First-principles data

CdAl4Sb4S [R3m] was studied in r2SCAN+rVV10 shifted to the HSE06 gap, where its ordinary refractive index at 589 nm equals 3.37 and its refractive index at 589 nm for light polarized along c equals 3.43.
Na₃VSe₄ [P4̄3m, No. 215] was studied in r2SCAN+rVV10, where its cell volume per atom equals 42.9 A^3/atom.
Within r²SCAN, ScNi₉Zn₂ [P4/mmm, No. 123] is found to have an ε″ (interband, 3 eV) of 11 and an ε″ (interband, 5 eV) of 7.1.
Within r²SCAN, Ca₃Pd₅Zn₂ [P4/mbm, No. 127] is found to have an electron occupation of the 4d subshell per palladium atom of 9.6, an occupied Pd 4d band centre relative to E_F of -2.89 eV, an electron occupation of the 3d subshell per zinc atom of 10 and an occupied Zn 3d band centre relative to E_F of -7.49 eV.